DFT results

Crystal  System  Method  Remark  E_sol (from rutile TiO2, releasing m-HfO2) [eV per Ti]  Doping-induced change in the vacuum level difference (dopant-side surface minus opposite surface) [eV]
a free-standing (010) film of 6 cation layers cut from polar orthorhombic (Pca21) Hf0.5Zr0.5O2  polar axis c, Hf and Zr in alternate planes, 2×1 cell, bare, doped with 1 Ti for Hf per 53 Å² cell, dopants in the outermost cation layer  r2SCAN+rVV10  not checked against measurements  -0.628  -0.18